Calculated properties

compound & symmetry & system & method & remark & result \\
\hline
wurtzite ZnO & P63mc & In on Zn's site next to a vacancy of O, net spin 0 μB at charge +3 and 1 μB at charge +2, in a metastable form at charge +3 & r2SCAN & one charge is never the lowest (negative U); the pair isn't bound at some charges; one charge would lose its carrier to a band; this method missed its lab check & transition level above valence band (+3/+2) -0.44 eV; transition level below conduction band (+3/+2) 1.69 eV \\
sphalerite-type cadmium telluride & - & H in an interstitial position, N↑ − N↓ equivalent to 1 μB at q = 0 and 0 μB at q = -1 & HISS & one charge is never the lowest (negative U); this method missed its lab check & transition level above valence band (0/-1) 1.03 eV; transition level below conduction band (0/-1) 0.81 eV \\
free-standing hexagonal BN monolayer with one N atom replaced by Ru & - & - & r2SCAN+rVV10 & such values missed their lab check & transition level above valence band (+1/0) 0.30 eV; transition level relative to the vacuum level (+1/0) -5.74 eV; transition level above valence band (0/-1) 3.21 eV; transition level relative to the vacuum level (0/-1) -2.84 eV \\
diamond-cubic Ge & Fd-3m & Ga on Ge's site next to Ga on Ge's site, net spin 1 μB at charge -1 and 0 μB at charge -2 & HISS & the pair isn't bound at some charges; this method missed its lab check & transition level above valence band (-1/-2) 0.34 eV; transition level below conduction band (-1/-2) 0.72 eV \\
Ga$_{7}$AlAs$_{8}$ & No. 216 & Rh substituting for Ga, chemically ordered alloy, 4a site, 4 As neighbors, mean bond length 2.46 Å & G0W0 from r2SCAN + r2SCAN relaxation energies & spin-orbit coupling matters here, and is left out; less sure for a partly filled d or f shell; not converged with the cell's size; not checked against measurements & transition level above valence band (+1/0) 0.65 eV; transition level above valence band (0/-1) 1.01 eV \\
Al$_{4}$Sb$_{3}$As & No. 215 & Ir substituting for Al, atomically ordered alloy & G0W0 from r2SCAN + r2SCAN+rVV10 relaxation energies & spin-orbit coupling matters here, and is left out; less sure for a partly filled d or f shell; a charge may not be stable; a lower state may be missing; not converged with the cell's size; not checked against measurements & transition level above valence band (+2/+1) 0.08 eV \\
Al$_{2}$SbAs & No. 115 & Sn substituting for As, atomically ordered alloy & HSE06 & spin-orbit coupling matters here, and is left out; not checked against measurements & transition level above valence band (0/-1) 0.33 eV; transition level below conduction band (0/-1) 1.01 eV \\
monoclinic hafnium oxide & No. 14 & Ta substituting for Hf neighboring Ca substituting for Hf, ground-state configuration in each charge state & DD-r2SCAN & the pair may not be bound; not checked against measurements & transition level above valence band (-2/-3) 6.13 eV; pressure coefficient of the transition level's height above the valence band (-2/-3) 35 meV/GPa; pressure coefficient of the transition level's depth below the conduction band (-2/-3) -27 meV/GPa \\
zircon-type hafnium silicate & - & Ni in an interstitial position & DD-RSH-CAM & a lower state may be missing; less sure for a partly filled d or f shell; this method missed its lab check & transition level above valence band (+3/+2) 0.41 eV; transition level below conduction band (+3/+2) 8.49 eV; transition level above valence band (+2/+1) 5.62 eV; transition level below conduction band (+2/+1) 3.28 eV; transition level above valence band (+1/-1) 7.32 eV; transition level below conduction band (+1/-1) 1.58 eV \\
zinc-blende ZnSe & F-43m & As on Se's site, net spin 0 μB at charge +1 and 1 μB at charge 0 & DD-r2SCAN & - & transition level above valence band (+1/0) 0.24 eV; transition level below conduction band (+1/0) 2.57 eV \\
HZO & No. 7 & O self-interstitial, N↑ − N↓ equivalent to 0 μB at q = 0 and 1 μB at q = -1 & DD-r2SCAN & one charge is never the lowest (negative U) & transition level above valence band (0/-1) 3.11 eV; transition level below conduction band (0/-1) 3.22 eV \\
rutile magnesium fluoride & - & C substituting for Mg & r2SCAN with HSE06 band edges & the host's gap may be too narrow & transition level above valence band (+2/+1) 3.86 eV; transition level below conduction band (+2/+1) 5.61 eV; transition level above valence band (+1/0) 4.50 eV; transition level below conduction band (+1/0) 4.96 eV; transition level above valence band (0/-1) 5.83 eV; transition level below conduction band (0/-1) 3.63 eV \\
zinc-blende SiGe & No. 216 & missing Ge atom neighboring P substituting for Si, ordered compound, not a random alloy, M$_{tot}$(q = 0) = 1 μB, M$_{tot}$(q = -1) = 0 μB & HSE06 & the same atoms are lower as another defect & transition level above valence band (0/-1) 0.39 eV; transition level below conduction band (0/-1) 0.70 eV \\
α-quartz silica & No. 154 & O self-interstitial neighboring Zr substituting for Si, N↑ − N↓ equivalent to 1 μB at q = +1 and 0 μB at q = 0 & HISS & it has rearranged away from the named sites; this method missed its lab check & transition level above valence band (+1/0) 2.30 eV; transition level below conduction band (+1/0) 6.68 eV \\
Mg3CdTe4 & P-43m & Sb on Te's site, an ordered alloy & r2SCAN+rVV10 with HSE06 band edges & spin-orbit coupling matters here, and is left out; the host's gap may be too narrow; this method missed its lab check & transition level above valence band (0/-1) 0.99 eV; transition level below conduction band (0/-1) 1.76 eV \\
Al$_{8}$SbAs$_{7}$ & No. 216 & Pb substituting for Al, ordered alloy, 16e Wyckoff site, 4-fold As coordination, average bond length 2.48 Å & r2SCAN with HSE06 band edges & spin-orbit coupling matters here, and is left out; this method missed its lab check & transition level above valence band (+1/0) 1.15 eV; transition level below conduction band (+1/0) 0.51 eV \\
anatase TiO2 & I41/amd & Co on Ti's site, net spin 3 μB at charge +2 and 2 μB at charge +1, in a metastable form at charge +2 & DD-r2SCAN & the same atoms are lower as another defect; the host itself traps this carrier about as well & transition level above valence band (+2/+1) 0.78 eV; transition level below conduction band (+2/+1) 3.19 eV \\
zinc-blende ZnS & F-43m & interstitial H, net spin 1 μB at charge 0 and 0 μB at charge -1 & DD-r2SCAN & one charge is never the lowest (negative U) & transition level above valence band (0/-1) 1.95 eV; transition level below conduction band (0/-1) 1.99 eV \\
alpha-quartz germanium dioxide & - & Gd substituting for Ge & HSE06 & the carriers may be the host's own; a charge may not be stable; the host's gap may be too narrow; not checked against measurements; 4f levels left out & transition level above valence band (+3/+2) 0.66 eV; transition level below conduction band (+3/+2) 4.92 eV \\
2H-WSe$_{2}$ (monolayer, free-standing), defect: OH$_{2}$_Se & - & - & dielectric-dependent range-separated hybrid r2SCAN & such values missed their lab check & transition level above valence band (+2/+1) 0.47 eV; transition level below conduction band (+2/+1) 2.11 eV; transition level relative to the vacuum level (+2/+1) -5.30 eV \\
isolated In adatom on an unsupported 1T-PtS$_{2}$ monolayer & - & - & HSE06 & depends on the cell's size; such values missed their lab check & transition level above valence band (0/-1) 2.76 eV; transition level below conduction band (0/-1) -0.07 eV; transition level relative to the vacuum level (0/-1) -4.25 eV \\
Cu interstitial within a freestanding 1T-PtSe$_{2}$ monolayer & - & - & dielectric-dependent range-separated hybrid r2SCAN & the same atoms are lower as another defect; such values missed their lab check & transition level above valence band (+1/0) 0.40 eV; transition level below conduction band (+1/0) 2.08 eV; transition level relative to the vacuum level (+1/0) -6.04 eV; transition level above valence band (0/-1) 1.44 eV; transition level below conduction band (0/-1) 1.03 eV; transition level relative to the vacuum level (0/-1) -5.00 eV \\
wurtzite AlN & P63mc & C on N's site next to a vacancy of Al, net spin 1 μB at charge +1 and 0 μB at charge 0, in a metastable form at charge +1 & DD-r2SCAN & it has rearranged away from the named sites; one charge is never the lowest (negative U); the same atoms are lower as another defect & transition level above valence band (+1/0) 2.60 eV; transition level below conduction band (+1/0) 4.05 eV \\
Ca_Mo point defect in suspended monolayer 2H-MoS$_{2}$ & - & - & HSE06 & a charge is only barely stable; such values missed their lab check & transition level above valence band (+1/0) 0.05 eV; transition level below conduction band (+1/0) 2.17 eV; transition level relative to the vacuum level (+1/0) -6.32 eV; transition level above valence band (-1/-2) 2.08 eV; transition level below conduction band (-1/-2) 0.14 eV; transition level relative to the vacuum level (-1/-2) -4.30 eV \\